DFT results

Q: What does DFT-PBEsol give for the (11-20) face of Sc2C (scandium carbide) in P-3m1 (11.5 Å thick)?
A: The surface formation energy is 1.7 J/m².